DFT results

a-InGaZnO₄ (cooling rate 3 K/ps), O atom (bonded to 2 Ga and 1 Zn; to 1 In, 2 Ga and 1 Zn without the defect; 3.57 Å from the defect) at an O vacancy (charge 0; the missing O was bonded to 3 In and 1 Zn; nearest metals In at 1.4 Å, In at 2.0 Å, In at 2.7 Å, Zn at 2.7 Å and Ga at 3.1 Å) by HSE06 on r2SCAN geometries (remark: such values missed their lab check; a learned potential made the glass; it may ionize in a larger cell) -> quadrupole coupling C_Q of ¹⁷O 4.36 MHz